DFT results

We ran r²SCAN on Ac2SeTeBr2 (P-3m1) (remark: doubtful: the cell is unstable against strain in DFT) and found that its elastic constant C11 is 55.77 GPa, its elastic constant C12 is 98.88 GPa, its elastic constant C13 is 22.46 GPa, its elastic constant C33 is 59.03 GPa and its elastic constant C44 is 14.63 GPa.

We ran PET-OMAD-S (machine-learned potential) on Cu5Zn4Tl (P4/mmm) and found that its elastic constant C11 is 108.7 GPa, its elastic constant C12 is 105.7 GPa, its elastic constant C13 is 84.73 GPa, its elastic constant C33 is 114.5 GPa and its elastic constant C44 is -2.95 GPa.

We ran PET-MAD-S 1.6 (machine-learned potential) on NbW2Al5 (P4/mmm) (remark: doubtful: the cell is unstable against strain in DFT) and found that its elastic constant C11 is 137.1 GPa, its elastic constant C12 is 205.9 GPa, its elastic constant C13 is 100.9 GPa, its elastic constant C33 is 242.3 GPa and its elastic constant C44 is 75.77 GPa.

When magnesium titanium trioxide (P4mm) is calculated with PBEsol (remark: doubtful: the cell is unstable against strain in DFT), the elastic constant C11 is 178.3 GPa, the elastic constant C12 is 38.18 GPa, the elastic constant C13 is 49.55 GPa, the elastic constant C33 is 69.28 GPa and the elastic constant C44 is -156.7 GPa.

When TaMnPt6 (P4/mmm) is calculated with PBEsol, the elastic constant C11 is 434.9 GPa, the elastic constant C12 is 149.0 GPa, the elastic constant C13 is 212.5 GPa, the elastic constant C33 is 384.8 GPa, the elastic constant C44 is 148.5 GPa and the Poisson's ratio (Hill average) is 0.312.

We ran PET-OMat-S (machine-learned potential) on Ba2NiP2 (I4/mmm) and found that its elastic constant C11 is 60.06 GPa, its elastic constant C12 is 31.49 GPa, its elastic constant C13 is 5.99 GPa, its elastic constant C33 is 77.34 GPa and its elastic constant C44 is -3.30 GPa.

When Co2Pd2SbAs (P4mm) is calculated with SevenNet-l3i5 (machine-learned potential), the elastic constant C11 is 184.1 GPa, the elastic constant C12 is 126.8 GPa, the elastic constant C13 is 133.2 GPa, the elastic constant C33 is 237.6 GPa and the elastic constant C44 is -9.13 GPa.

When NiMo (Pm-3m) is calculated with r²SCAN (remark: doubtful: the cell is unstable against strain in DFT), the elastic constant C11 is 124.0 GPa, the elastic constant C12 is 313.8 GPa and the elastic constant C44 is 75.25 GPa.

We ran PET-OMat-S (machine-learned potential) on Tl3ErV2O8 (P-3m1) and found that its elastic constant C11 is 104.3 GPa, its elastic constant C12 is 37.20 GPa, its elastic constant C13 is 23.87 GPa, its elastic constant C33 is 59.52 GPa and its elastic constant C44 is 1.31 GPa.

When W2MoCo (R-3m) is calculated with MACE-MPA-0 (machine-learned potential), the elastic constant C11 is 223.1 GPa, the elastic constant C12 is 285.0 GPa, the elastic constant C13 is 175.4 GPa, the elastic constant C33 is 372.4 GPa and the elastic constant C44 is -179.2 GPa.

When BaCuPSe4 (I-4) (in the unit cell of BaCuPS4) is calculated with PBEsol, the elastic constant C11 is 51.85 GPa, the elastic constant C12 is 29.18 GPa, the elastic constant C13 is 40.95 GPa, the elastic constant C33 is 50.32 GPa and the elastic constant C44 is -3.26 GPa.

When NbMoTi6 (P4/mmm) is calculated with PBEsol (remark: doubtful: the cell is unstable against strain in DFT), the elastic constant C11 is 137.1 GPa, the elastic constant C12 is 153.6 GPa, the elastic constant C13 is 115.9 GPa, the elastic constant C33 is 207.8 GPa and the elastic constant C44 is 26.92 GPa.

We ran PET-OMat-S (machine-learned potential) on CuAg6Sb2 (P-62m) and found that its elastic constant C11 is 74.09 GPa, its elastic constant C12 is 72.95 GPa, its elastic constant C13 is 64.14 GPa, its elastic constant C33 is 71.51 GPa and its elastic constant C44 is -11.22 GPa.

When GeZnSi2O6 (P3m1) is calculated with MACE-MPA-0 (machine-learned potential), the elastic constant C11 is -1452 GPa, the elastic constant C12 is 1819 GPa, the elastic constant C13 is 152.5 GPa, the elastic constant C33 is 341.1 GPa and the elastic constant C44 is 8.67 GPa.

When SrO3 (P-421m) is calculated with MACE-MPA-0 (machine-learned potential), the elastic constant C11 is 80.27 GPa, the elastic constant C12 is 127.9 GPa, the elastic constant C13 is 27.52 GPa, the elastic constant C33 is 139.5 GPa and the elastic constant C44 is 6.92 GPa.

When TiMnPtTl (F-43m) is calculated with PET-OMat-S (machine-learned potential), the elastic constant C11 is 60.58 GPa, the elastic constant C12 is 89.85 GPa and the elastic constant C44 is 47.36 GPa.

When Ag2ReF6 (P-3m1) is calculated with r²SCAN (remark: doubtful: the cell is unstable against strain in DFT), the elastic constant C11 is 88.83 GPa, the elastic constant C12 is 55.37 GPa, the elastic constant C13 is 47.36 GPa, the elastic constant C33 is 72.41 GPa and the elastic constant C44 is -1.76 GPa.

When SrAu2S2 (P-3m1) is calculated with PET-OMAD-S (machine-learned potential) (remark: doubtful: the cell is unstable against strain in DFT), the elastic constant C11 is 135.3 GPa, the elastic constant C12 is 78.46 GPa, the elastic constant C13 is 26.17 GPa, the elastic constant C33 is 42.61 GPa and the elastic constant C44 is -18.61 GPa.

When cadmium aluminum oxide (R3m) is calculated with r²SCAN (remark: doubtful: the cell is unstable against strain in DFT), the elastic constant C11 is 294.3 GPa, the elastic constant C12 is 138.6 GPa, the elastic constant C13 is 122.6 GPa, the elastic constant C33 is 342.6 GPa and the elastic constant C44 is 11.58 GPa.

We ran PBEsol on TaIr3Ga2 (P4/mmm) (pressure: 5 GPa) (remark: doubtful) and found that its elastic constant C11 is 485.9 GPa.

When CaCd5As4 (P-3m1) is calculated with PET-MAD-S 1.6 (machine-learned potential), the elastic constant C11 is 85.59 GPa, the elastic constant C12 is 53.13 GPa, the elastic constant C13 is 32.40 GPa, the elastic constant C33 is 88.25 GPa and the elastic constant C44 is 7.17 GPa.

When CdHfN2 (P3m1) (in the unit cell of ZnHfN2) is calculated with PET-OMAD-S+D3(BJ) (machine-learned potential), the elastic constant C11 is 440.9 GPa, the elastic constant C12 is 239.0 GPa, the elastic constant C13 is 245.9 GPa, the elastic constant C33 is 483.5 GPa and the elastic constant C44 is -175.2 GPa.

We ran HSE06 on Pt (Im-3m) (remark: doubtful: the cell is unstable against strain in DFT) and found that its elastic constant C11 is 217.7 GPa, its elastic constant C12 is 295.7 GPa and its elastic constant C44 is 131.7 GPa.

We ran PET-OMat-S (machine-learned potential) on Cd4ZnGaN2 (P-6m2) (in the unit cell of Co4ZnGaN2) and found that its elastic constant C11 is 454.9 GPa, its elastic constant C12 is 611.1 GPa, its elastic constant C13 is 605.2 GPa, its elastic constant C33 is 746.3 GPa and its elastic constant C44 is 187.8 GPa.

When Sr2NiO3Br (P4/nmm) is calculated with PET-OMat-S (machine-learned potential), the elastic constant C11 is 105.4 GPa, the elastic constant C12 is 29.13 GPa, the elastic constant C13 is -0.65 GPa, the elastic constant C33 is -3.11 GPa and the elastic constant C44 is -24.95 GPa.

We ran PET-OMat-S (machine-learned potential) on TiNb2Ir4Al (R-3m) and found that its elastic constant C11 is 268.1 GPa, its elastic constant C12 is 276.7 GPa, its elastic constant C13 is 146.4 GPa, its elastic constant C33 is 290.9 GPa and its elastic constant C44 is -372.3 GPa.

We ran MACE-MPA-0 (machine-learned potential) on Sr3Sb2O8 (R-3m) (remark: doubtful: the cell is unstable against strain in DFT) and found that its elastic constant C11 is 102.0 GPa, its elastic constant C12 is 42.30 GPa, its elastic constant C13 is 64.47 GPa, its elastic constant C33 is 206.7 GPa and its elastic constant C44 is -31.50 GPa.

We ran EAM (force field) on TiAgAl3 (P3m1) and found that its elastic constant C11 is 55.99 GPa, its elastic constant C12 is 80.35 GPa, its elastic constant C13 is 49.82 GPa, its elastic constant C33 is 117.5 GPa and its elastic constant C44 is -10.35 GPa.

We ran SevenNet-0 (machine-learned potential) on Cu2CoSn (F-43m) and found that its elastic constant C11 is 119.9 GPa, its elastic constant C12 is 140.5 GPa and its elastic constant C44 is 38.21 GPa.

We ran HSE06 on NbSTe (F-43m) (remark: doubtful: the cell is unstable against strain in DFT) and found that its elastic constant C11 is -19.61 GPa, its elastic constant C12 is 78.07 GPa and its elastic constant C44 is -67.60 GPa.

We ran PET-MAD-S 1.6 (machine-learned potential) on Pb4HgS5 (R-3m) and found that its elastic constant C11 is 6.45 GPa, its elastic constant C12 is 125.7 GPa, its elastic constant C13 is 46.74 GPa, its elastic constant C33 is 83.50 GPa and its elastic constant C44 is -76.90 GPa.

We ran LDA on HgAt (Fm-3m) (remark: doubtful: the cell is unstable against strain in DFT) and found that its elastic constant C11 is 31.96 GPa, its elastic constant C12 is 38.58 GPa and its elastic constant C44 is 4.64 GPa.